Computed values

Task: estimate the DFT-r2SCAN result for Ge2 Ni5 (P63cm).
Answer: electron occupation of the 3d subshell per nickel atom 8.9, EF-referenced center of mass of the occupied Ni 3d partial DOS -1.97 eV, electron occupation of the 4s subshell per germanium atom 1.5, EF-referenced center of mass of the occupied Ge 4s partial DOS -9.98 eV, electron occupation of the 4p subshell per germanium atom 3.2 and EF-referenced center of mass of the occupied Ge 4p partial DOS -4.64 eV